Formula  Case  Method  Remark  Number of target bonds broken and not re-formed
bare Pt(111)  one impact of a neutral 6.8 eV Xe atom, incident at 45° from the normal, on a line that passes 1.63 Å from Pt at the top and 1.95 Å from Pt at the top, slab at 0 K  r2SCAN molecular dynamics  not checked against measurements; one trajectory, not a mean  0.00